Computed values

## marcasite-type osmium diphosphide (space group Pnnm), under uniaxial strain of -1% in the [100] direction
PBEsol results
longest distance from Os to its first shell of neighbours: 2.371 Å
mean transverse strain: 0.299 %